{"compound": "mercury bismuth oxide (Hg7BiO8)", "space_group": "#1", "system": "middle pair", "method": "r2SCAN+D3(BJ)", "remark": "doubtful", "pair interaction energy (negative = attractive) [eV]": -0.812}
{"compound": "intermetallic TiW2AgAl5", "space_group": "#42", "system": "(010) surface plane, 20.2 Å film", "method": "SG4", "average DOS within approximately ±0.2 eV of the Fermi level [states/eV per atom]": 0.710}
{"compound": "Ti2VSn", "space_group": "P4/mmm", "system": "(110) surface, 11.7 Å film", "method": "r²SCAN", "remark": "doubtful: it includes the strain energy of another functional's geometry", "specific surface energy [J m⁻²]": 1.66}
{"compound": "palmierite-type Ba3Nb2O8", "system": "Hf incorporated on the Ba sublattice (4-fold site), 1 in 6", "method": "r²SCAN", "remark": "doubtful", "maximum site-projected spin moment [Bohr magnetons]": 0.748}
{"compound": "intermetallic Ag7Cu2", "space_group": "#2", "system": "(100) surface plane, 9.6 Å film", "method": "HISS", "remark": "doubtful: a label or description may not fit the structure that was computed", "workfunction [eV]": 3.95}
{"compound": "intermetallic Mg4LaZn", "space_group": "#51", "system": "neutral Mg vacancy (next to 2 La, 8 Mg and 2 Zn), 24-atom cell, from the pure elements", "method": "PBEsol", "E_f [eV]": 1.21}
{"compound": "titanium vanadium carbide (TiVC)", "space_group": "#109", "system": "(110) surface plane, 6.4 Å film", "method": "mBEEF", "average DOS within approximately ±0.2 eV of the Fermi level [states/eV per atom]": 0.817}
{"compound": "CsK2Li3Se3O12", "space_group": "#44", "method": "r2SCAN+D3(BJ)-ATM", "cell volume per atom [Å³ per atom]": 18.3}
{"compound": "gold indium chromium sulfide (AuInCr4S8)", "space_group": "#216", "method": "CAM-B3LYP", "computed max. energy gap near E_F [eV]": 3.721, "computed energy gap between occupied and unoccupied states [eV]": 3.721, "maximum site-projected spin moment [Bohr magnetons]": 3.038}
{"compound": "NaMnO4", "space_group": "P21/c", "system": "neutral O vacancy (site 4 of 4), 24-atom cell, from the pure elements", "method": "MS-B86bl", "remark": "doubtful: it includes the strain energy of another functional's geometry", "E_f [eV]": 0.89}
{"compound": "MgLa2GeO6", "space_group": "R-3", "system": "Gd substituting for La, 1 in 6", "method": "PBEsol", "unit cell dimension a [angstrom]": 5.500, "lattice constant c [angstrom]": 13.20, "average distance from the dopant site to its 3 nearest neighbors [angstrom]": 2.298, "per-atom volume change ΔV/V_0 [%]": -0.783}
{"compound": "K2VBr6", "space_group": "Fm-3m", "system": "(111) surface, 11.7 Å film", "method": "r2SCAN+D3(BJ)-ATM", "specific surface energy [J m⁻²]": 0.12}